1. perovskite SrTiO3 with 4 Ba for Sr in 8 formula units, one quasi-random cell, (111) film clamped to the lattice of SrRuO3, space group Cc, pseudocubic axes a ≤ b ≤ c, single domain at 0 K and fixed strain: DFT (PBEsol) (remark: the same calculation in r2SCAN+rVV10 missed its lab check; functionals disagree over twofold along one direction; for one orientation of the dopants; the cell is polar, so this may be a frozen ferroelectric's response; omits the quantum motion that keeps real SrTiO3 non-polar) average static dielectric constant 129, static k value in the film thickness direction 89.9, a-axis static dielectric constant 130, static dielectric constant along b 130, static ε_r along c 127
2. polar orthorhombic (Pca21) HfO2 with Sn on 6.25% of the cation sites, (001) film at 0% biaxial strain, one quasi-random Hf30Sn2O64 cell: DFT-LDA (remark: not checked against measurements) mean strain-clamped static permittivity, electronic plus ionic 21.0, through-thickness static dielectric constant at fixed strain 21.2, tr(ε_∞)/3 5.16, ε_11^S (static, a = long axis) 18.7, constant-strain static dielectric constant, b-axis component 23.0, ε_c at fixed strain (static, polar axis) 21.2
3. tetragonal polymorph of Hf0.5Zr0.5O2 (P42/nmc) with 3.12% of its cation sites taken by Ga and 3.12% by P, fully relaxed Hf15Zr15GaPO64 supercell, one special quasi-random structure: DFT (PBEsol) (remark: the same calculation in r2SCAN+rVV10 missed its lab check; the tetragonal cell is distorted, and is tetragonal only on average; linear only in small fields) mean strain-clamped static permittivity, electronic plus ionic 40.6, smallest principal value of ε_r^S (static) 23.5, intermediate principal clamped static permittivity ε^S 46.8, largest principal static dielectric constant at fixed strain 51.3
4. tetragonal P42/nmc HfO2 with N occupying 3.12% of anion sites and compensating V_O on 1.56% of O sites, constrained to polar-phase (001) (ε_biaxial = 0%), own most stable orientation, Hf32O61N2 per cell: DFT-LDA (remark: the same calculation in r2SCAN+rVV10 missed its lab check; the tetragonal cell is distorted, and is tetragonal only on average) mean strain-clamped static permittivity, electronic plus ionic 27.8, static κ normal to the film at fixed strain, in-plane fourfold axis 29.2, smallest principal value of ε_r^S (static) 20.6, intermediate principal clamped static permittivity ε^S 27.8, largest principal static dielectric constant at fixed strain 34.9
5. Pca2₁ Hf0.5Zr0.5O2 with 12.5% Tm on cation sites, compensated by vacancies on 3.12% of O sites, fully relaxed Hf14Zr14Tm4O62 supercell, one special quasi-random structure: DFT (PBEsol) mean strain-clamped static permittivity, electronic plus ionic 25.7, ε_11^S (static, a = long axis) 21.5, constant-strain static dielectric constant, b-axis component 25.8, ε_c at fixed strain (static, polar axis) 29.7
6. Si-substituted Pca2₁ Hf0.75Zr0.25O2, 6.25% of cation sites, fully relaxed Hf23Zr7Si2O64 supercell, one special quasi-random structure: HSE06 hybrid DFT mean strain-clamped static permittivity, electronic plus ionic 25.3, ε_11^S (static, a = long axis) 18.8, constant-strain static dielectric constant, b-axis component 27.2, ε_c at fixed strain (static, polar axis) 30.0
7. perovskite BaZrO3 with 1 Ba vacancy and 1 O vacancy in 8 formula units, lowest arrangement found, stress-free, space group Amm2, pseudocubic axes a ≤ b ≤ c, single domain at 0 K and fixed strain: r2SCAN+rVV10 with PBEsol's Born charges and ε∞ (remark: this method missed its lab check) average static dielectric constant 34.8, a-axis static dielectric constant 34.1, static dielectric constant along b 34.1, static ε_r along c 36.2
8. polar o-phase ZrO2 (Pca21, No. 29) with anion-site fractions of 3.12% N and 3.12% Cl, Zr32O60N2Cl2 cell at its equilibrium lattice parameters: HSE06 hybrid DFT mean strain-clamped static permittivity, electronic plus ionic 25.7, ε_11^S (static, a = long axis) 21.9, constant-strain static dielectric constant, b-axis component 27.0, ε_c at fixed strain (static, polar axis) 28.2